Computed values

compound, system, functional, remark, result
decomposition of surface-bound NH2 to surface-bound NH and hydrogen adatom on Mo(110), -, RPBE//rev-vdW-DF2, not checked against measurements, reaction energy for separately adsorbed reactants and products -0.81 eV
the reaction CH2CHC(O)CHC* + O* → CHCHC(O)CHC* + OH* on Ru(0001), -, optB88-vdW//rev-vdW-DF2, not checked against measurements, reaction energy for separately adsorbed reactants and products 0.60 eV
amorphous SiO2 with an areal OH density of 4.1 groups/nm², "reaction O-H* + (O)2WF4* → (O)3WF3* + HF (later ligand exchange; following O-H* + WF6 → O-WF5* + HF and then O-H* + O-WF5* → (O)2WF4* + HF; the grafted W is bonded to two O of the surface), lateral cell area of 1.45 nm²", rev-vdW-DF2//r²SCAN+rVV10, not checked against measurements; may be largely strain; one patch of a glass that a learned potential made, "energy change of reaction, final state = separated products 1.06 eV; reaction energy ΔE before by-product desorption, products adsorbed 1.96 eV"